Computed values

CSi4 (space group C2/m) | DFT (LDA) | cell volume per atom: 15.2 Å³ per atom
cubic ZrRuRhGa (space group F-43m, cubic) | DFT-r2SCAN | cell volume per atom: 15.4 Å³ per atom